1. HfNi₂Si₂ (I4/mmm), uniaxial [001] strain of -1%: r2SCAN ρab (phonon-limited, 300 K) 15.50 μΩ cm, phonon-limited resistivity along the c axis at 300 K 8.501 μΩ cm, λep 0.312, 300 K electron mean free path 8.661 nm
2. ScNiGa5 (P4/mmm): r2SCAN ρab (phonon-limited, 300 K) 11.32 μΩ cm, phonon-limited resistivity along the c axis at 300 K 27.95 μΩ cm, λep 0.399, 300 K electron mean free path 9.152 nm